Computed values

r²SCAN+rVV10 gives CsEuBrCl2 (P4/mbm) a Cs 5p orbital occupancy per atom of 6.0, a normalized first moment of the occupied Cs 5p projected density of states about the VBM of -10.29 eV, a Eu 5d orbital occupancy per atom of 1.0, a normalized first moment of the occupied Eu 5d projected density of states about the VBM of -5.49 eV, a Eu 4f orbital occupancy per atom of 7.0 and a normalized first moment of the occupied Eu 4f projected density of states about the VBM of -0.14 eV.
r²SCAN gives Pd5Ga6 (Immm, No. 71) a Pd 4d orbital occupancy per atom of 9.3, a barycentre of the filled part of the Pd 4d band referenced to the Fermi energy of -3.79 eV, a Ga 4s orbital occupancy per atom of 1.1, a barycentre of the filled part of the Ga 4s band referenced to the Fermi energy of -7.16 eV, a Ga 4p orbital occupancy per atom of 2.0 and a barycentre of the filled part of the Ga 4p band referenced to the Fermi energy of -4.17 eV.
r²SCAN predicts that Ti9O2N4 (P-3c1, No. 165) has a Ti 3d orbital occupancy per atom of 2.7, a barycentre of the filled part of the Ti 3d band referenced to the Fermi energy of -2.44 eV, an O 2p orbital occupancy per atom of 4.9, a barycentre of the filled part of the O 2p band referenced to the Fermi energy of -7.44 eV, a N 2p orbital occupancy per atom of 4.1 and a barycentre of the filled part of the N 2p band referenced to the Fermi energy of -5.37 eV.
r²SCAN predicts that MnAu4 (I4/mmm) has a Mn 3d orbital occupancy per atom of 5.5, a barycentre of the filled part of the Mn 3d band referenced to the Fermi energy of -3.33 eV, an Au 5d orbital occupancy per atom of 9.8 and a barycentre of the filled part of the Au 5d band referenced to the Fermi energy of -4.48 eV.
r²SCAN gives SrCuAgGe2 (I-4m2) a Cu 3d orbital occupancy per atom of 9.8, a barycentre of the filled part of the Cu 3d band referenced to the Fermi energy of -2.91 eV, an Ag 4d orbital occupancy per atom of 9.8, a barycentre of the filled part of the Ag 4d band referenced to the Fermi energy of -5.35 eV, a Ge 4s orbital occupancy per atom of 1.6 and a barycentre of the filled part of the Ge 4s band referenced to the Fermi energy of -8.63 eV.
r²SCAN+rVV10 gives CsRbGeOSeS (C2/m, No. 12) a S 3p orbital occupancy per atom of 4.9 and a normalized first moment of the occupied S 3p projected density of states about the VBM of -1.02 eV.
r²SCAN predicts that CeHgF6 (Fm-3m, No. 225) has a F 2p orbital occupancy per atom of 5.5 and a normalized first moment of the occupied F 2p projected density of states about the VBM of -2.03 eV.
r²SCAN predicts that EuRu2Ge2 (I4/mmm) has a Ge 4s orbital occupancy per atom of 1.3, a barycentre of the filled part of the Ge 4s band referenced to the Fermi energy of -9.09 eV, a Ge 4p orbital occupancy per atom of 2.7 and a barycentre of the filled part of the Ge 4p band referenced to the Fermi energy of -3.27 eV.
r²SCAN gives RbGd2CuS4 (Cmcm) a Rb 4p orbital occupancy per atom of 6.0, a normalized first moment of the occupied Rb 4p projected density of states about the VBM of -10.61 eV, a Gd 5d orbital occupancy per atom of 1.8, a Gd 4f orbital occupancy per atom of 7.1, a normalized first moment of the occupied Gd 4f projected density of states about the VBM of -4.91 eV and a Cu 3d orbital occupancy per atom of 9.7.
r²SCAN predicts that Ta4FeGe (P4/mcc, No. 124) has a Ge 4p orbital occupancy per atom of 3.0 and a barycentre of the filled part of the Ge 4p band referenced to the Fermi energy of -4.28 eV.
r²SCAN gives BaSr2Si3O9 (P-1, No. 2) a Ba 5p orbital occupancy per atom of 5.9, a normalized first moment of the occupied Ba 5p projected density of states about the VBM of -10.55 eV, a Si 3p orbital occupancy per atom of 0.9, a normalized first moment of the occupied Si 3p projected density of states about the VBM of -4.04 eV, an O 2p orbital occupancy per atom of 5.2 and a normalized first moment of the occupied O 2p projected density of states about the VBM of -2.25 eV.
r²SCAN+U+rVV10 gives Fe2(C2O4)(HPO4)2·4H2O (P21/c, No. 14) a P 3p orbital occupancy per atom of 1.1, a normalized first moment of the occupied P 3p projected density of states about the VBM of -5.21 eV, an O 2p orbital occupancy per atom of 5.0 and a normalized first moment of the occupied O 2p projected density of states about the VBM of -3.35 eV.
r²SCAN gives ScWTcOs (F-43m, No. 216) a Sc 3d orbital occupancy per atom of 2.0, a barycentre of the filled part of the Sc 3d band referenced to the Fermi energy of -2.90 eV, a W 5d orbital occupancy per atom of 4.8, a barycentre of the filled part of the W 5d band referenced to the Fermi energy of -3.52 eV, a Tc 4d orbital occupancy per atom of 6.2 and a barycentre of the filled part of the Tc 4d band referenced to the Fermi energy of -2.68 eV.
r²SCAN gives SrPdAgSb2 (P4/nmm, No. 129) a Sb 5p orbital occupancy per atom of 3.9 and a barycentre of the filled part of the Sb 5p band referenced to the Fermi energy of -3.05 eV.
r²SCAN predicts that Eu2Mn5Al12 (R-3m) has a Eu 5d orbital occupancy per atom of 2.1, a barycentre of the filled part of the Eu 5d band referenced to the Fermi energy of -2.75 eV, a Eu 4f orbital occupancy per atom of 6.8, a barycentre of the filled part of the Eu 4f band referenced to the Fermi energy of -0.43 eV, a Mn 3d orbital occupancy per atom of 5.8 and a barycentre of the filled part of the Mn 3d band referenced to the Fermi energy of -2.66 eV.
r²SCAN+rVV10 predicts that InTaCl6 (R-3m, No. 166) has an In 5s orbital occupancy per atom of 2.0, a normalized first moment of the occupied In 5s projected density of states about the VBM of -1.52 eV, an In 5p orbital occupancy per atom of 0.6, a Ta 5d orbital occupancy per atom of 3.2, a Cl 3p orbital occupancy per atom of 5.3 and a normalized first moment of the occupied Cl 3p projected density of states about the VBM of -2.19 eV.
r²SCAN+U+rVV10 gives CdMnSnCl6 (P-31c, No. 163) a Sn 5p orbital occupancy per atom of 1.3, a Cl 3p orbital occupancy per atom of 5.6 and a normalized first moment of the occupied Cl 3p projected density of states about the VBM of -2.76 eV.
r²SCAN gives Zr8Pt3Ag (P4/mmm) a Zr 4d orbital occupancy per atom of 3.0, a barycentre of the filled part of the Zr 4d band referenced to the Fermi energy of -1.88 eV, a Pt 5d orbital occupancy per atom of 8.9, a barycentre of the filled part of the Pt 5d band referenced to the Fermi energy of -4.05 eV, an Ag 4d orbital occupancy per atom of 9.7 and a barycentre of the filled part of the Ag 4d band referenced to the Fermi energy of -5.35 eV.
r²SCAN+rVV10 predicts that Sr8As2N3 (C2/m, No. 12) has an As 4s orbital occupancy per atom of 1.8, a barycentre of the filled part of the As 4s band referenced to the Fermi energy of -10.08 eV, an As 4p orbital occupancy per atom of 4.9, a barycentre of the filled part of the As 4p band referenced to the Fermi energy of -1.98 eV, a N 2p orbital occupancy per atom of 4.8 and a barycentre of the filled part of the N 2p band referenced to the Fermi energy of -1.93 eV.
r²SCAN gives Mg2RhAu6 (C2/m, No. 12) a Rh 4d orbital occupancy per atom of 8.7, a barycentre of the filled part of the Rh 4d band referenced to the Fermi energy of -1.68 eV, an Au 5d orbital occupancy per atom of 9.8 and a barycentre of the filled part of the Au 5d band referenced to the Fermi energy of -4.56 eV.
r²SCAN+rVV10 gives TlCeAlSe4 (P21/m) a Tl 6s orbital occupancy per atom of 1.9, a normalized first moment of the occupied Tl 6s projected density of states about the VBM of -4.47 eV, a Tl 6p orbital occupancy per atom of 0.8, a Ce 5d orbital occupancy per atom of 2.0, a Ce 4f orbital occupancy per atom of 1.0 and a normalized first moment of the occupied Ce 4f projected density of states about the VBM of -1.17 eV.
r²SCAN+rVV10 gives C16H15N3O2 (Cc) a C 2p orbital occupancy per atom of 2.8, a normalized first moment of the occupied C 2p projected density of states about the VBM of -5.41 eV, a H 1s orbital occupancy per atom of 0.7, a normalized first moment of the occupied H 1s projected density of states about the VBM of -6.20 eV, an O 2p orbital occupancy per atom of 4.2 and a normalized first moment of the occupied O 2p projected density of states about the VBM of -5.04 eV.
r²SCAN+rVV10 predicts that Bi4As3 (R-3m) has a Bi 6s orbital occupancy per atom of 1.9, a barycentre of the filled part of the Bi 6s band referenced to the Fermi energy of -11.02 eV, a Bi 6p orbital occupancy per atom of 2.8, a barycentre of the filled part of the Bi 6p band referenced to the Fermi energy of -3.28 eV, an As 4s orbital occupancy per atom of 1.8 and a barycentre of the filled part of the As 4s band referenced to the Fermi energy of -10.84 eV.
r²SCAN+U gives TlInUCl6 (P-31c) a Tl 6s orbital occupancy per atom of 2.0, a normalized first moment of the occupied Tl 6s projected density of states about the VBM of -4.04 eV, a Tl 6p orbital occupancy per atom of 0.6, an In 5s orbital occupancy per atom of 2.0, a normalized first moment of the occupied In 5s projected density of states about the VBM of -2.05 eV and an In 5p orbital occupancy per atom of 0.7.